Computed values

Crystal & Theory & Remark & Result \\
\hline
amorphous Bi$_{12.8}$Al$_{7}$Te$_{16.8}$O$_{63.4}$ & r²SCAN with HSE06's shift & a learned potential made the glass & theoretical Tauc gap energy E$_{T}$ 3.621 eV; n (λ = 633 nm) 2.155 \\
amorphous Al$_{24.8}$La$_{15.2}$O$_{60}$ & r²SCAN+rVV10 & a learned potential made the glass; this method failed its lab check; its conductivities tend to be low & Allen-Feldman thermal conductivity at room temperature 0.853 W/m·K; α(300 K) 0.389 mm²/s \\
amorphous Si$_{14.8}$B$_{12.2}$Al$_{10}$O$_{63}$ & r²SCAN+rVV10 & a learned potential made the glass & dens. 2.195 g/cm^3; Young's modulus of elasticity 57.398 GPa; cation coordination number (mean) 3.727; bond length averaged over all bonds 1.598 angstrom; formation energy per atom -2.853 eV per atom \\
amorphous B$_{18.6}$Si$_{18.6}$O$_{57.7}$N$_{5}$ & r²SCAN+rVV10 & a learned potential made the glass & average B Born effective charge Z* 2.17 e; average N Born effective charge Z* -1.83 e; average O Born effective charge Z* -1.60 e; average Si Born effective charge Z* 3.28 e \\